With r2SCAN, we obtain for carbon at the phosphorus position paired with selenium at the phosphorus position in InP (charge 0, Cs symmetry, local vibrational mode: the 2nd highest of 3) a ν$_{harm}$ of 531 1/cm, a harmonic vibrational frequency (64-site supercell, single k-point) of 538 1/cm and a harmonic frequency with ¹³C substituted for ¹²C at the defect C atom of 511 1/cm.
Calculations on boron at the silicon position paired with nitrogen at the oxygen position in zircon-type HfO$_4$Si (charge -1, spin 1/2, about Cs symmetry, nucleus: Hf with 7 O at 2.11 to 2.36 Å and 1 N at 2.24 Å, 2.24 Å from the atom with the most spin) with DD-PBE0 on HSE06 geometries (remark: the isotropic part lacks core polarization) yield an isotropic component of the ¹⁷⁷Hf hyperfine tensor of -21.0 MHz and a ¹⁷⁷Hf anisotropic hyperfine parameter b (A∥ = a + 2b) of -0.57 MHz.